LC-ωPBE-D3(BJ)/SMD//B3LYP-D4 with no outer waters and a literature proton hydration energy predicts that the aqueous half-reaction [Co(C2H8N2)(H2O)4]³⁺ + e⁻ ⇌ [Co(C2H8N2)(H2O)4]²⁺ (ligand, in any protonation state: ethylenediamine) (remark: the same calculation in ωB97M-V/SMD missed its lab check; the method's mean absolute error on like measurements is 0.44 V) has a standard-state reduction potential referenced to SHE of 1.69 V.

ωB97M-V/SMD//B3LYP-D4 with no outer waters and a literature proton hydration energy gives the aqueous half-reaction [Ir(NH3)3(H2O)3]⁴⁺ + e⁻ ⇌ [Ir(NH3)3(H2O)3]³⁺ (remark: this method missed its lab check; the method's mean absolute error on like measurements is 0.49 V) a standard-state reduction potential referenced to SHE of 3.26 V.